Computed values

According to LC-ωPBE-D3(BJ)/SMD//B3LYP-D4, the aqueous cleavage of the Si-O bond of Si(OH)2-O in the ring Si(OH)2O(SiH2O)2 (a cluster model of strained SiO2) by HF with H3O⁺ (3 further explicit waters, etchant at 1 mol/L, its parts already together, associative path) (remark: this method missed its lab check) has a free energy of activation ΔG_act (25 °C, max. rise from reactants or any prior minimum) of 65.5 kJ/mol and a log10 of the reaction rate per bond in 1/s from the Eyring equation at 25 °C with the preassociated etchant complex at 1 M of 1.3.

At the r2SCAN-D4/SMD//B3LYP-D4 level, the cleavage of the Si–C bond in SiF3-CH2SiH3 (model cluster for SiC or SiCO) by aqueous HF2⁻ (3 further explicit waters, etchant at 1 mol/L, associative path) (remark: this method missed its lab check) shows a free energy of activation ΔG_act (25 °C, max. rise from reactants or any prior minimum) of 91.6 kJ/mol and a log10 of the Eyring rate constant per bond (s⁻¹) at 25 °C and 1 M etchant of -3.2.

According to PBE0-D3(BJ)/SMD//B3LYP-D4, the aqueous cleavage of the Hf-O bond of Hf(OH)3-OHf(OH)3 (a cluster model of HfO2) by NH2OH (by its O) (3 further explicit waters, etchant at 1 mol/L, an alternative to the lowest path found, a path on which the metal first binds the new group) (remark: this method missed its lab check; the metal has fewer neighbors than in many solids, so may react far more easily than its film; the metal may hold too few waters; ωB97M-V's barriers on metals are below measured ones; forms with a further bridge, which can be much lower, were left out) has a free energy of activation ΔG_act (25 °C, max. rise from reactants or any prior minimum) of 59.9 kJ/mol.

According to ωB97M-V/SMD//B3LYP-D4, the aqueous cleavage of the Ge-O bond of Ge(OH)3-OSi(OH)3 (a cluster model of SiGe's oxide) by F⁻ (3 further explicit waters, etchant at 1 mol/L, associative path) (remark: this method missed its lab check) has a free energy of activation ΔG_act (25 °C, max. rise from reactants or any prior minimum) of 64.3 kJ/mol, a log10 of the Eyring rate constant per bond (s⁻¹) at 25 °C and 1 M etchant of 1.5 and a log_10 of the per-bond second-order Eyring rate constant (M⁻¹ s⁻¹) at 25 °C in the dilute limit of 3.8.

At the ωB97M-V/SMD//B3LYP-D4 level, the rupture of the silicon–silicon bond in a Si(SiH3)(OH)2-SiH3 cluster representing silicon by HF together with H3O⁺ in aqueous medium (3 further explicit waters, etchant at 1 mol/L, its parts already together, associative path) (remark: this method missed its lab check) shows a free energy of activation ΔG_act (25 °C, max. rise from reactants or any prior minimum) of 87.6 kJ/mol and a log10 of the reaction rate per bond in 1/s from the Eyring equation at 25 °C with the preassociated etchant complex at 1 M of -2.6.

At the PBE0-D3(BJ)/SMD//B3LYP-D4 level, the aqueous reaction of H2O2 with GeH2(GeH3)-GeH3 (a model cluster for germanium) that oxidizes the Ge–Ge bond (3 further explicit waters, etchant at 1 mol/L, one-step oxidation) (remark: this method missed its lab check; B3LYP-D4 and ωB97M-V disagree, so the saddle may be misplaced; ωB97M-V's barriers for Ge and SiGe are far above those from measured etch rates) shows a free energy of activation ΔG_act (25 °C, max. rise from reactants or any prior minimum) of 151.7 kJ/mol and a log10 of the Eyring rate constant per bond (s⁻¹) at 25 °C and 1 M etchant of -13.8.

At the PBE0-D3(BJ)/SMD//B3LYP-D4 level, the aqueous cleavage of the Si-N bond of SiF2-NH in the ring SiF2NH(SiH2NH)2 (a cluster model of silicon nitride) by HF2⁻ (3 further explicit waters, etchant at 1 mol/L, associative path) (remark: this method missed its lab check; ωB97M-V's Si-N barriers are far below those from measured etch rates) shows a free energy of activation ΔG_act (25 °C, max. rise from reactants or any prior minimum) of 69.2 kJ/mol and a log10 of the Eyring rate constant per bond (s⁻¹) at 25 °C and 1 M etchant of 0.7.

According to PBE0-D3(BJ)/SMD//B3LYP-D4, F⁻-induced Ge-Ge bond breaking in GeH2(GeH3)-GeH3 (a germanium cluster model) in water (3 further explicit waters, etchant at 1 mol/L, direct path with no adduct) (remark: this method missed its lab check; ωB97M-V's barriers for Ge and SiGe are far above those from measured etch rates) has a free energy of activation ΔG_act (25 °C, max. rise from reactants or any prior minimum) of 162.3 kJ/mol and a log10 of the Eyring rate constant per bond (s⁻¹) at 25 °C and 1 M etchant of -15.6.

According to PBE0-D3(BJ)/SMD//B3LYP-D4, the Si–C cleavage reaction of Si(OH)2F-CH2SiH3 (a cluster modeling SiC or SiCO) with HF in water (3 further explicit waters, etchant at 1 mol/L, a second alternative to the lowest path found, associative path) (remark: this method missed its lab check) has a free energy of activation ΔG_act (25 °C, max. rise from reactants or any prior minimum) of 154.2 kJ/mol.

At the LC-ωPBE-D3(BJ)/SMD//B3LYP-D4 level, Ga–P oxidation by H2O2(aq) in GaP modeled as the Ga(OH)2(H2O)-PH2 cluster (3 further explicit waters, etchant at 1 mol/L, an alternative to the lowest path found, multistep oxidation) (remark: this method missed its lab check; the metal has fewer neighbors than in many solids, so may react far more easily than its film; the metal may hold too few waters; ωB97M-V's barriers on metals are below measured ones) shows a free energy of activation ΔG_act (25 °C, max. rise from reactants or any prior minimum) of 141.3 kJ/mol.

At the r2SCAN-D4/SMD//B3LYP-D4 level, the Ge-H oxidation step for SiGe in aqueous PAA (peracetic acid) modeled with the Ge(SiH3)2F-H cluster (3 further explicit waters, etchant at 1 mol/L, multistep oxidation) (remark: this method missed its lab check; B3LYP-D4 and ωB97M-V disagree, so the saddle may be misplaced; ωB97M-V's barriers for Ge and SiGe are far above those from measured etch rates) shows a free energy of activation ΔG_act (25 °C, max. rise from reactants or any prior minimum) of 60.9 kJ/mol and a log10 of the Eyring rate constant per bond (s⁻¹) at 25 °C and 1 M etchant of 2.1.

At the PBE0-D3(BJ)/SMD//B3LYP-D4 level, H3O⁺-assisted Si–O bond cleavage by HF in the low-k organosilicate cluster model Si(CH3)2(OH)-OSiH3 in aqueous solution (3 further explicit waters, etchant at 1 mol/L, its parts already together, direct path with no adduct) (remark: this method missed its lab check) shows a free energy of activation ΔG_act (25 °C, max. rise from reactants or any prior minimum) of 86.2 kJ/mol and a log10 of the reaction rate per bond in 1/s from the Eyring equation at 25 °C with the preassociated etchant complex at 1 M of -2.3.

According to ωB97M-V/C-PCM//B3LYP-D4, the rupture of the Si–O linkage of Si(OH)2F-OH by the F⁻ anion with water as solvent (3 further explicit waters, etchant at 1 mol/L, an alternative to the lowest path found, associative path) (remark: this method missed its lab check) has a free energy of activation ΔG_act (25 °C, max. rise from reactants or any prior minimum) of 75.4 kJ/mol.

At the r2SCAN-D4/SMD//B3LYP-D4 level, the aqueous cleavage of the Si-O bond of SiF3-OSi(CH3)3 (a cluster model of a silylated oxide or low-k film) by F⁻ (3 further explicit waters, etchant at 1 mol/L, associative path) (remark: this method missed its lab check) shows a free energy of activation ΔG_act (25 °C, max. rise from reactants or any prior minimum) of 32.9 kJ/mol and a log10 of the Eyring rate constant per bond (s⁻¹) at 25 °C and 1 M etchant of 7.0.

At the LC-ωPBE-D3(BJ)/SMD//B3LYP-D4 level, the aqueous oxidation of the Si-H bond of SiH(SiH3)2-H (a cluster model of silicon) by H2O2 with HF (3 further explicit waters, etchant at 1 mol/L, its parts already together, one-step oxidation) (remark: this method missed its lab check; B3LYP-D4 and ωB97M-V disagree, so the saddle may be misplaced) shows a free energy of activation ΔG_act (25 °C, max. rise from reactants or any prior minimum) of 187.3 kJ/mol and a log10 of the reaction rate per bond in 1/s from the Eyring equation at 25 °C with the preassociated etchant complex at 1 M of -20.0.

According to ωB97M-V/C-PCM//B3LYP-D4, the aqueous cleavage of the Zn-O bond of Zn(OH)(H2O)2-OSn(OH)3 (a cluster model of an oxide of In, Ga, Zn or Sn, such as IGZO or ITO) by OH⁻ (3 further explicit waters, etchant at 1 mol/L, hydrolysis) (remark: this method missed its lab check; the metal has fewer neighbors than in many solids, so may react far more easily than its film; the metal may hold too few waters; ωB97M-V's barriers on metals are below measured ones; forms with a further bridge, which can be much lower, were left out) has a free energy of activation ΔG_act (25 °C, max. rise from reactants or any prior minimum) of 56.9 kJ/mol and a log10 of the Eyring rate constant per bond (s⁻¹) at 25 °C and 1 M etchant of 2.8.

At the DLPNO-CCSD(T)/CBS//B3LYP-D4 plus ωB97M-V/SMD solvation level, the wet-etch step in which aqueous HF2⁻ cleaves Ge(OH)3-H at the Ge-H bond (3 further explicit waters, etchant at 1 mol/L, associative path) (remark: this method missed its lab check; ωB97M-V's barriers for Ge and SiGe are far above those from measured etch rates) shows a free energy of activation ΔG_act (25 °C, max. rise from reactants or any prior minimum) of 128.3 kJ/mol and a log10 of the Eyring rate constant per bond (s⁻¹) at 25 °C and 1 M etchant of -9.7.

At the LC-ωPBE-D3(BJ)/SMD//B3LYP-D4 level, the cleavage of the Si–O bond by aqueous OH⁻ in the SiF3-OSi(OH)F2 cluster model of SiO2 (3 further explicit waters, etchant at 1 mol/L, associative path) (remark: this method missed its lab check) shows a free energy of activation ΔG_act (25 °C, max. rise from reactants or any prior minimum) of 59.0 kJ/mol and a log10 of the Eyring rate constant per bond (s⁻¹) at 25 °C and 1 M etchant of 2.5.

According to ωB97M-V/SMD//B3LYP-D4, the aqueous cleavage of the B-N bond of B(OH)2-NHBH2 (a cluster model of boron nitride) by OH⁻ (3 further explicit waters, etchant at 1 mol/L, associative path) (remark: this method missed its lab check) has a free energy of activation ΔG_act (25 °C, max. rise from reactants or any prior minimum) of 82.0 kJ/mol, a log10 of the Eyring rate constant per bond (s⁻¹) at 25 °C and 1 M etchant of -1.6 and a log_10 of the per-bond second-order Eyring rate constant (M⁻¹ s⁻¹) at 25 °C in the dilute limit of -0.5.

According to r2SCAN-D4/SMD//B3LYP-D4, the aqueous cleavage of the Si-H bond of Si(SiH3)(NH2)(OH)-H (a cluster model of silicon with nitrogen) by HF (3 further explicit waters, etchant at 1 mol/L, an alternative to the lowest path found, associative path) (remark: this method missed its lab check) has a free energy of activation ΔG_act (25 °C, max. rise from reactants or any prior minimum) of 91.5 kJ/mol.

At the r2SCAN-D4/SMD//B3LYP-D4 level, the aqueous cleavage of the Ge-O bond of Ge(OH)3-OSi(OH)3 (a cluster model of SiGe's oxide) by H2O2 (keeping its O-O bond) (3 further explicit waters, etchant at 1 mol/L, associative path) (remark: this method missed its lab check) shows a free energy of activation ΔG_act (25 °C, max. rise from reactants or any prior minimum) of 42.0 kJ/mol and a log10 of the Eyring rate constant per bond (s⁻¹) at 25 °C and 1 M etchant of 5.4.

At the r2SCAN-D4/SMD//B3LYP-D4 level, the hydrolysis of the Si–Cl bond of Si(OH)3-Cl in water (3 further explicit waters, in pure water, associative path) (remark: this method missed its lab check) shows a free energy of activation ΔG_act (25 °C, max. rise from reactants or any prior minimum) of 38.2 kJ/mol and a log10 of the Eyring rate constant per bond (s⁻¹) in pure water at 25 °C of 6.1.

According to r2SCAN-D4/SMD//B3LYP-D4, the aqueous cleavage of the Al-O bond of Al(OH)F(H2O)-OAl(OH)2(H2O) (a cluster model of Al2O3) by H3PO4 (3 further explicit waters, etchant at 1 mol/L, a path on which the metal first binds the new group) (remark: this method missed its lab check; the metal has fewer neighbors than in many solids, so may react far more easily than its film; the metal may hold too few waters; ωB97M-V's barriers on metals are below measured ones; forms with a further bridge, which can be much lower, were left out) has a free energy of activation ΔG_act (25 °C, max. rise from reactants or any prior minimum) of 45.7 kJ/mol and a log10 of the Eyring rate constant per bond (s⁻¹) at 25 °C and 1 M etchant of 4.8.

At the ωB97M-V/SMD//B3LYP-D4 level, the aqueous cleavage of the Si-O bond of Si(OH)3-OH by F⁻ with NH4⁺ (3 further explicit waters, etchant at 1 mol/L, its parts already together, associative path) (remark: this method missed its lab check) shows a free energy of activation ΔG_act (25 °C, max. rise from reactants or any prior minimum) of 50.7 kJ/mol and a log10 of the reaction rate per bond in 1/s from the Eyring equation at 25 °C with the preassociated etchant complex at 1 M of 3.9.

According to DLPNO-CCSD(T)/CBS//B3LYP-D4 plus ωB97M-V/SMD solvation, H3O⁺-assisted Si–O bond cleavage by HF in the low-k organosilicate cluster model Si(CH3)(OH)2-OH in aqueous solution (3 further explicit waters, etchant at 1 mol/L, its parts already together, an alternative to the lowest path found, associative path) (remark: this method missed its lab check) has a free energy of activation ΔG_act (25 °C, max. rise from reactants or any prior minimum) of 75.1 kJ/mol.

At the r2SCAN-D4/SMD//B3LYP-D4 level, the aqueous cleavage of the Ge-O bond of GeCl(OH)2-OGeH3 (a cluster model of GeO2) by H2O2 (keeping its O-O bond) (3 further explicit waters, etchant at 1 mol/L, associative path) (remark: this method missed its lab check) shows a free energy of activation ΔG_act (25 °C, max. rise from reactants or any prior minimum) of 43.1 kJ/mol and a log10 of the Eyring rate constant per bond (s⁻¹) at 25 °C and 1 M etchant of 5.2.

According to ωB97M-V/C-PCM//B3LYP-D4, the attack of HF(aq) that breaks the Si–N bond of Si(NH2)3-NHSiH3 (a cluster representing silicon nitride) (3 further explicit waters, etchant at 1 mol/L, associative path) (remark: this method missed its lab check; probably overstates the barrier, as another protonated group would leave first; ωB97M-V's Si-N barriers are far below those from measured etch rates) has a free energy of activation ΔG_act (25 °C, max. rise from reactants or any prior minimum) of 64.2 kJ/mol and a log10 of the Eyring rate constant per bond (s⁻¹) at 25 °C and 1 M etchant of 1.5.

At the ωB97M-V/SMD//B3LYP-D4 level, aqueous-phase Si–O bond scission in the SiO2 cluster model Si(OSiH3)2(OH)-OSiH3 by HF in the presence of H3PO4 (3 further explicit waters, etchant at 1 mol/L, its parts already together, associative path) (remark: this method missed its lab check) shows a free energy of activation ΔG_act (25 °C, max. rise from reactants or any prior minimum) of 61.4 kJ/mol and a log10 of the reaction rate per bond in 1/s from the Eyring equation at 25 °C with the preassociated etchant complex at 1 M of 2.0.

According to PBE0-D3(BJ)/SMD//B3LYP-D4, the Si-O bond-breaking step in wet etching of low-k SiCOH (modeled by the Si(CH3)(OH)2-OSi(OH)3 cluster) by H3PO4 in water (3 further explicit waters, etchant at 1 mol/L, an alternative to the lowest path found, direct path with no adduct) (remark: this method missed its lab check) has a free energy of activation ΔG_act (25 °C, max. rise from reactants or any prior minimum) of 82.8 kJ/mol.

According to PBE0-D3(BJ)/SMD//B3LYP-D4, HF-induced splitting of Si(OSiH3)3-OH (SiO2 model cluster) at its Si–O bond with H3O⁺ as co-reactant under aqueous conditions (3 further explicit waters, etchant at 1 mol/L, its parts already together, an alternative to the lowest path found, associative path) (remark: this method missed its lab check) has a free energy of activation ΔG_act (25 °C, max. rise from reactants or any prior minimum) of 82.3 kJ/mol.

At the ωB97M-V/SMD//B3LYP-D4 level, the cleavage of the Si–C bond in Si(OH)3-CH2SiH3 (model cluster for SiC or SiCO) by aqueous HF2⁻ (2 further explicit waters, etchant at 1 mol/L, an alternative to the lowest path found, dissociative path) (remark: this method missed its lab check) shows a free energy of activation ΔG_act (25 °C, max. rise from reactants or any prior minimum) of 176.0 kJ/mol.

At the DLPNO-CCSD(T)/CBS//B3LYP-D4 plus ωB97M-V/SMD solvation level, the reaction Si(OH)3-OH + HF + H3O⁺ (Si–O cleavage, aq) (3 further explicit waters, etchant at 1 mol/L, its parts already together, associative path) (remark: this method missed its lab check) shows a free energy of activation ΔG_act (25 °C, max. rise from reactants or any prior minimum) of 67.3 kJ/mol and a log10 of the reaction rate per bond in 1/s from the Eyring equation at 25 °C with the preassociated etchant complex at 1 M of 1.0.